First-principles data

Within RPBE, NaCl-type yttrium bismuthide is found to have an electronic density of states near the Fermi level (within about 0.2 eV) of 0.146 states/eV per atom.
AgCu$_2$Ga (F$\bar{4}$3m) was studied in PBEsol, where its heat of formation equals 0.00 eV/atom.
Within PBEsol, K$_4$HgP$_2$ (R$\bar{3}$m) (remark: doubtful) is found to have a directionally averaged hole effective mass (harmonic mean) of 2.244 m0.
Within r²SCAN, ordered MgSe$_{0.25}$Te$_{0.75}$ (Pm) is found to have a V/N of 31.8 A^3/atom.
B2 CoFe (Pm-3m) (-2% biaxial strain in the (001) plane) was studied in PBEsol, where its magnetization M equals 2.21 μB per atom. In the lab, unstrained CoFe (CsCl type (B2), Pm-3m) shows a saturation moment per atom of 2.35 μB (atomically ordered).
AlBP2 (P-4m2) was studied in PBE, where its V/N equals 16.2 A^3/atom.
ordered Si$_{0.5}$Ge$_{0.5}$ (P3m1) was studied in PET-MAD-S 1.6 (machine-learned potential), where its elastic stiffness c44 equals 40.65 GPa.
InBP$_2$ (R3m) (+2.4% biaxial (0001) strain at constant perpendicular cell length) was studied in PBEsol, where its mean nearest-neighbor separation equals 2.141 Å, its minimum first-shell coordination distance d$_{min}$ of P equals 1.943 Å and its d$_{max}$ from P to its first coordination shell equals 2.228 Å.
Ga$_6$AlSb$_7$ (R3m) was studied in PBE, where its V/N equals 30.1 A^3/atom.
Within SevenNet-0 (machine-learned potential), Y$_2$PTe$_2$S (P$\bar{3}$m1) (remark: doubtful: it relaxed to a cell whose proportions differ from the given one's by over 8%) is found to have an elastic stiffness c44 of 52.79 GPa, a Poisson's ratio (Voigt–Reuss–Hill average) of 0.310, an aggregate compressional wave velocity V$_P$ of 4.668 km/s, a v$_t$ (polycrystal) of 2.451 km/s and a Debye temperature (elastic) of 276.9 K.
TiWO$_5$ (I4mm) (fixed HfWO$_5$ cell) was studied in r2SCAN+rVV10, where its calculated energy gap equals 0.92 eV.
trigonal Al4TeSeS2 (P3m1, #156) was studied in PBE+D3(BJ) (remark: doubtful: the gap is so narrow that the bands may be inverted), where its conduction-band effective mass equals 0.53 m0.
Within r²SCAN, Ba2TiSnO6 (P4/mmm) (+2% uniaxial strain along [001], other dimensions held) is found to have an energy relative to the unstrained structure of 4.247 meV per atom and a uniaxial stress (tension positive) of 5.370 GPa.
TaNbCN (P4/mmm) was studied in PBE, where its V/N equals 11.0 A^3/atom.
Within r2SCAN+rVV10, AlB2N3 (C2/m) (at 1 GPa) is found to have a d$_{max}$ from N to its first coordination shell of 1.508 Å and a volumetric strain of -2.579 %.
FeNi$_2$Ge (P4/mmm) (biaxially strained by +2% in the (001) plane) was studied in PBE (remark: not the ground state), where its V/N equals 12.0 A^3/atom.